r2SCAN meta-GGA predicts that a pair of Pt atoms, each substituting for Ni, in orthorhombic NiSi (nickel monosilicide) (space group No. 62) (isostructural with MnP, 96 sites per supercell, pair at 2.74 Å with a nominal site separation of 2.65 Å, coordination shells sharing 3 host atoms) has a displacement of Pt off the lattice site (the lower of its 2 distinct values) of 0.02 Å and a displacement of Pt off the lattice site (the higher of its 2 distinct values) of 0.08 Å.